Simulation summary

GaAl3N4 in Cm, -0.5% biaxial strain in the (001) plane by DFT (PBE) -> me* 0.28 m_e
FeSi-type RuSi in No. 198 by DFT (PBE) (remark: doubtful: the gap is so narrow that the bands may be inverted) -> me* 1.05 m_e
HfSiO4 in No. 216 by DFT (PBE) -> me* 0.65 m_e
wolframite-type ScNbO4 in P2/c, +1% biaxial strain in the (001) plane by DFT (PBEsol) -> me* 1.66 m_e
MnSbS3 in C2/m by rev-vdW-DF2 (remark: doubtful) -> me* 0.70 m_e
Cs2HgCl4 in P21, -0.8% biaxial strain in the (010) plane by PBEsol+D3(BJ) (remark: doubtful: it relaxed to a cell whose proportions differ from the given one's by over 8%) -> me* 0.51 m_e
Sn2GeSiO8 in No. 5, -0.5% biaxial strain in the (001) plane by DFT (PBEsol) -> me* 0.46 m_e
Ti3SrBa2O9 in No. 38, -1% biaxial strain in the (001) plane by DFT (PBE) -> me* 0.61 m_e
SnMgO3 in No. 221 by DFT (PBEsol) -> me* 0.22 m_e
Pb2Sr2O3S in No. 42 by rev-vdW-DF2 -> me* 0.33 m_e
HfZrO4 in P21, +1.6% biaxial strain in the (100) plane, other dimensions held by revPBE -> me* 1.48 m_e
Ti2SrBaO6 in No. 123, -1.2% uniaxial strain along [100] by DFT (PBEsol) -> me* 0.55 m_e
In2BAlN4 in No. 6 by DFT-LDA -> me* 0.16 m_e
Ag4Hg2Cl5Br in No. 156, on the lattice of Au2Ag4Cl5Br by DFT (PBE) (remark: doubtful: the gap is so narrow that the bands may be inverted) -> me* 0.42 m_e
ordered Ge0.75Si0.25O2 in No. 71 by GLLB-SC -> me* 0.33 m_e
AlSc4Y2N7 in No. 160 by LAK -> me* 0.30 m_e